Computed values

compound & case & method & remark & result \\
\hline
Ir on the Al site at the coincidence interface between IrAl(110) and O-terminated α-quartz SiO$_{2}$(0001) & one antisite atom per 1.27 nm², matched at 10:6 surface cells, rotated by 0°, SiO2 strained by 1.4% and -0.6% & r2SCAN & this method missed its lab check; an idealized interface, with no sites tried inside the SiO2; the partner has distorted; the host has moments that may be an artifact; the conductor would break within itself first; the fracture surfaces are metastable; the bare oxygen-rich face may have a lower form & Rice–Wang ΔW per antisite atom segregated to the IrAl fracture surface (negative if embrittling) -0.85 eV; change in the work of separation per unit area for an antisite atom on the IrAl fracture surface -0.11 J/m^2 \\
Si substituting for Mo at the coincidence interface of tetragonal MoSi2(110) with Ti-terminated TiN(111) & one antisite atom per 0.71 nm², matched at 4:9 surface cells, rotated by 0.1°, TiN strained by 0.9% and 0.6% & RPBE & the same calculation in r2SCAN missed its lab check; an idealized interface, with no sites tried inside the TiN; the conductor would break within itself first & Rice–Wang ΔW per antisite atom segregated to the TiN fracture surface (negative if embrittling) -0.59 eV \\
Al substituting for Cu at the metastable form of the coincidence interface of Al-terminated θ-CuAl2(001) with Ta-terminated WC-type TaN(0001) & one antisite atom per 1.08 nm², matched at 3:15 surface cells, rotated by 15°, TaN strained by 0.1% and -3.7% & r2SCAN & this method missed its lab check; an idealized interface, with no sites tried inside the TaN; the clean interface may be only metastable; the fracture surfaces are metastable; a lower, rearranged form on a fracture surface isn't counted; may depend strongly on the coverage; the host has moments that may be an artifact; the conductor would break within itself first & Rice–Wang ΔW per antisite atom segregated to the TaN fracture surface (negative if embrittling) -0.21 eV \\